HSE06 on r2SCAN+rVV10 geometries gives V_O at the 180° (100) domain wall in orthorhombic Pca2_1 HfO2 (tetragonal order retained and polar layers in registry across the DW, defect charge +2, site (0.25, 0.75, 0.25) of the nonpolar reference cell, O site coordination 3, 1 defect/51 Å² of DW) (remark: not checked against measurements; the defect changes its form as the wall passes; uncorrected for its images' field, which can attract the wall) an abs(ΔE) between the two domains of 0.008 eV. LDA on r2SCAN+rVV10 geometries predicts that a vacancy of O at the 180° domain wall on (100) in polar orthorhombic (Pca21) Hf0.5Zr0.5O2 (with the tetragonal pattern reversed and the polar layers in register, cations ordered in planes that alternate along c, charge +2, defect at (0.25, 0.75, 0.25) of the non-polar parent's cell, 3-fold O site, one defect per 51 Å² of wall) (remark: not checked against measurements; uncorrected for its images' field, which can attract the wall) has an abs(ΔE) between the two domains of 0.009 eV.